Computed values

crystal	symmetry	case	theory	remark	result
Mo2Nb3W	Imma, No. 74	(001) slab, film thickness 20.3 Å	r2SCAN+SOC	-	average DOS within approximately ±0.2 eV of the Fermi level 0.717 states/eV per atom
CaIn7Ir2	I4/mmm, No. 139	-	HSE06 hybrid DFT	-	average DOS within approximately ±0.2 eV of the Fermi level 0.461 states/eV per atom
CoIr2Ni	I-4m2, No. 119	(100) slab, film thickness 5.4 Å	DFT (PBEsol)	-	average DOS within approximately ±0.2 eV of the Fermi level 1.578 states/eV per atom; spin polarization P close to the Fermi level -12.70 %; largest atomic spin magnetic moment 1.516 μ_B
Al5Co2Rh2Ru	Cm, No. 8	(010) slab, film thickness 8.2 Å	HSE06 hybrid DFT	-	average DOS within approximately ±0.2 eV of the Fermi level 0.329 states/eV per atom
BaCa2Au2	Cmc21	(110) surface, 8.3 Å film	DFT (PBEsol)	doubtful	average DOS within approximately ±0.2 eV of the Fermi level 0.822 states/eV per atom
GaIn2Sr4	R-3m, No. 166	-	HSEsol	-	average DOS within approximately ±0.2 eV of the Fermi level 0.805 states/eV per atom
Ge2W	-	(101) film, approximately 12 Å thick, with As on the outermost Ge sites	r2SCAN meta-GGA	-	average DOS within approximately ±0.2 eV of the Fermi level 0.277 states/eV per atom
Pd2Zn5	-	(100) film, approximately 13 Å thick, with Mg on the outermost Zn sites	HSE06 hybrid DFT	-	average DOS within approximately ±0.2 eV of the Fermi level 0.294 states/eV per atom
Al3FeSn2Y3	P-62m, No. 189	(10-10) slab, film thickness 6.2 Å	r2SCAN meta-GGA	-	average DOS within approximately ±0.2 eV of the Fermi level 0.789 states/eV per atom
MnRh3Sc2	P-3m1, No. 164	(11-20) slab, film thickness 8.8 Å	r2SCAN meta-GGA	-	average DOS within approximately ±0.2 eV of the Fermi level 0.542 states/eV per atom; spin polarization P close to the Fermi level -13.77 %; largest atomic spin magnetic moment 4.295 μ_B
Sb2Sc3Te	-	(010) film, slab thickness ca. 12 Å, Miller indices {110} in the underlying cubic lattice, Nb substitution at the outermost Sb positions	optB88-vdW	-	average DOS within approximately ±0.2 eV of the Fermi level 1.460 states/eV per atom
CdSn4Te5	I4/m, No. 87	(100) slab, film thickness 14.8 Å	DFT (PBEsol)	-	average DOS within approximately ±0.2 eV of the Fermi level 0.110 states/eV per atom